[r²SCAN] RuCoNiAl, film, in (100) orientation,, thickness of about 7 Å, with substitution of the outermost Al by Pt: calculated band gap = 0.0 eV
[r²SCAN] tetragonal Nb₃Au(110) (P4/mmm), film 9.5 angstroms in thickness: mean distance to the nearest neighbour = 2.730 Å, distance between the film's outermost nuclei = 7.220 Å, shortest distance between two atoms = 2.674 Å
[rVV10] hexagonal ordered MoS₀.₅SeTe₀.₅ (P6̄m2), neutral S vacancy (V_{S}), 36-atom supercell, elemental reference states (remark: doubtful): formation energy = 3.3 eV
[HSE06] monoclinic ordered In₀.₁₂₅Al₀.₈₇₅P₀.₇₅As₀.₂₅ (Cm): calculated widest gap near the Fermi level = 2.109 eV, calculated gap between filled and empty levels = 2.109 eV
[GLLB-SC] orthorhombic MgTe₂ (Pnnm): calculated smallest direct gap = 1.583 eV
[vdW-DF-C09] monoclinic Ca₂AgGaN(001) (P2₁/m), film 14.7 angstroms in thickness: density of states within about 0.2 eV of the Fermi level = 0.343 states/eV per atom
[HSE06] TiRuAl5 (P4/mmm), Hf substituting for Ti, 1 in 4: density of states within about 0.4 eV of the Fermi level = 0.313 states/eV per atom
[r²SCAN] tetragonal Hf₂RuZn (P4/mmm), neutral Hf vacancy (V_{Hf}), 32 atoms per supercell: mean outward shift of the defect site's first shell of neighbours = -0.032 Å, largest shift of a host atom = 0.211 Å